Simulation summary

NiFeV2O8 [P1, no. 1] by r²SCAN+U → atomic volume 11.4 A^3/atom